Simulation summary

With GGA-PBEsol, we obtain for VNi in P4/mmm a bulk modulus B_0 of 227 GPa.

With r²SCAN, we obtain for BaSrCaB₂O₆ in Cm a formation enthalpy of -3.1 eV atom⁻¹.

With r2SCAN+SOC, we obtain for Au (-1.5% axial strain in the [001] direction) a basal-plane resistivity scaling figure of merit (ρ_0λ) of 8.430 10⁻¹⁶ Ω m² and a product of resistivity and electron mean free path along the c direction of 8.599 10⁻¹⁶ Ω m².

With DD-RSH-CAM, we obtain for Ba₂HfSe₄ in I4/mmm a calculated bandgap of 1.4 eV.

With r2SCAN+D3(BJ), we obtain for VSe₂ in R3m a magnetization M of 0.3 μ_B/atom.

With r2SCAN+rVV10, we obtain for rhombohedral graphite (C) in R3̄m (ε_biax = -1.6% in the (0001) plane) a lattice constant a of 2.418 Å, a unit-cell parameter c of 9.986 Å, a D_calc of 2.367 g/cc, a mean nearest-neighbor separation of 1.396 Å, a shortest C nearest-neighbour distance of 1.396 Å and a longest C–neighbour distance in the first coordination sphere of 1.396 Å. In the lab, unstrained C (pyrolytic carbon) shows a density of 2.21 g/cm³. In the lab, unstrained C (rhombohedral graphite, R-3m) shows a = 2.461, c = 10.072 Å.

With r²SCAN, we obtain for HfTiTe₄ in I4̄m2 an atomic volume of 31 Å3/atom.

With GGA-PBEsol, we obtain for BiSbIn₂O₆ in Pmn2₁ an atomic volume of 13 Å3/atom.

Calculations on HfNb in P21/m with HSE yield a calculated bandgap of 0.0 eV. In experiments on HfNb (phase not stated), the band gap is 0 eV (a metal, no gap).

With HSE, we obtain for Li₂CoSnS₄ in I4̄2m a magnetization M of 0.4 μ_B/atom.

Calculations on YAu₂Si₂ in I4/mmm with PET-OMat-S (machine-learned potential) (remark: without LO-TO splitting) yield a highest Γ-point phonon frequency of 464 cm-1.

With r²SCAN, we obtain for Cs₆B₂S₅O in Pm a mean electronic dielectric constant ε_∞ of 2.306 and a mean long-wavelength refractive index of 1.518.